Simulation summary

Task: estimate the rev-vdW-DF2//r2SCAN+rVV10 result for the reaction Si3H8(g) → SiH(SiH3)2* + H* (dissociative adsorption) at two bonded surface atoms (bare Si and bare Si) on otherwise H-passivated Si(110) surface (1.25 nm² supercell) (remark: not checked against measurements).
Answer: E_ads of the unreacted molecule (negative = bound) -0.61 eV and ΔE_rxn from the separated reactants to the product -2.36 eV

Task: estimate the RPBE//r2SCAN+rVV10 result for the etch step (*O)3SiF + HCl(g) → (*O)2SiClF + *OH (HCl breaking the Si-O back bond) on amorphous SiO2 with 4.1 OH per nm² (at a site where one Si atom starts bonded to F at 1.58, O at 1.60, O at 1.61, O at 1.63 Å, 1.45 nm² cell) (remark: not checked against measurements; one patch of a glass that a learned potential made; one site of one small amorphous model; the reference surface relaxed to a lower form; the surface is metastable, as it has a lower form).
Answer: adsorption energy E_ads prior to reaction, with negative values for exothermic adsorption 0.00 eV and ΔE from the separated reactants to the product -0.63 eV